| Compound | Symmetry | System | Theory | Remark | Transition level (0/2-) above Ev [eV] | Pressure coefficient of the energy separation from the VBM up to the (0/-2) level [meV/GPa] | Pressure derivative of the (0/-2) level depth below the conduction-band minimum [meV/GPa] |
|---|---|---|---|---|---|---|---|
| ZrSiO4 | I41/amd | Y on Zr's site next to interstitial H, in its lowest form at each charge | HSE | the pair may not be bound; not checked against measurements | 5.10 | 6 | 22 |